According to HSE06 on r²SCAN geometries, a Zn atom (bonded to 4 O; 3.82 Å from the defect) at interstitial H (charge +1; as a hydroxyl; nearest metals Zn at 2.3 Å, Zn at 2.3 Å, Zn at 2.5 Å, Zn at 2.6 Å and Zn at 2.6 Å) in amorphous Ga-Zn mixed oxide with a molar Ga-to-Zn ratio of 1:5 (remark: such values missed their lab check; a learned potential made the glass) has a ⁶⁷Zn NMR quadrupolar coupling parameter C_Q of 20.6 MHz.
At the LAK on r²SCAN geometries level, a Zn atom (bonded to 4 O at 1.91 to 2.04 Å) in amorphous In-Zn mixed oxide with a molar In-to-Zn ratio of 1:2 (defect-free, melt-quenched sample 6) (remark: such values missed their lab check; a learned potential made the glass) shows a ⁶⁷Zn NMR quadrupolar coupling parameter C_Q of 30.3 MHz.
At the r²SCAN level, a Zn atom (bonded to 4 O; 2.95 Å from the defect) at an O vacancy with one H 2.9 Å away (charge -1; as H on metal; the missing O was bonded to 1 Ga and 3 Zn; the metals nearest to the vacant site are Zn at 1.7 Å, Ga at 1.7 Å, Zn at 1.7 Å, Zn at 2.6 Å and Zn at 2.9 Å) in a-InGaZnO (In:Ga:Zn = 1:3:6) (remark: such values missed their lab check; a learned potential made the glass; metals trap two of the electrons, and in HSE06 such forms are almost never as stable as charge +1) shows a ⁶⁷Zn NMR quadrupolar coupling parameter C_Q of -15.2 MHz and a quadrupolar asymmetry parameter η_Q of 0.26.
According to LAK on r²SCAN geometries, a Zn atom (bonded to 4 O; 3.53 Å from the defect) at an O vacancy (charge +2; the missing O was bonded to 2 Ga and 1 Zn; nearest metals Ga at 1.9 Å, Zn at 2.3 Å, Ga at 2.6 Å, Zn at 3.2 Å and Zn at 3.2 Å) in a-InGaZnO (In:Ga:Zn = 1:2:1) (remark: such values missed their lab check; a learned potential made the glass) has a ⁶⁷Zn NMR quadrupolar coupling parameter C_Q of 24.0 MHz.
At the LAK on r²SCAN geometries level, a Zn atom (bonded to 4 O; 3.82 Å from the defect) at an O vacancy holding one H (charge +1; as H on metal; the missing O was bonded to 1 In and 3 Zn; nearest metals Zn at 1.8 Å, In at 2.1 Å, Zn at 2.5 Å, Zn at 2.6 Å and Zn at 2.9 Å) in amorphous In-Zn mixed oxide with a molar In-to-Zn ratio of 1:3 (remark: such values missed their lab check; a learned potential made the glass; the sign means little, as η is near 1) shows a ⁶⁷Zn NMR quadrupolar coupling parameter C_Q of -15.5 MHz.
According to LAK on r²SCAN geometries, a Zn atom (bonded to 4 O; 2.92 Å from the defect) at interstitial H (charge +1; as a hydroxyl; nearest metals In at 2.7 Å, In at 2.8 Å, Zn at 2.9 Å, Zn at 2.9 Å and Ga at 3.1 Å) in a-InGaZnO (In:Ga:Zn = 1:1:2) (remark: such values missed their lab check; a learned potential made the glass) has a ⁶⁷Zn NMR quadrupolar coupling parameter C_Q of -26.8 MHz.
According to r²SCAN with semicore states, a Zn atom (bonded to 4 O at 1.93 to 2.03 Å) in amorphous In-Ga-Zn oxide (In:Ga:Zn = 5:1:3) (defect-free, quenched sample 6) (remark: such values missed their lab check; a learned potential made the glass) has a ⁶⁷Zn NMR quadrupolar coupling parameter C_Q of -14.1 MHz.
According to r²SCAN with semicore states, a Zn atom (bonded to 4 O at 1.97 to 2.06 Å) in amorphous In-Zn mixed oxide with a molar In-to-Zn ratio of 1:5 (defect-free, melt-quenched sample 6) (remark: such values missed their lab check; a learned potential made the glass) has a ⁶⁷Zn NMR quadrupolar coupling parameter C_Q of 21.2 MHz.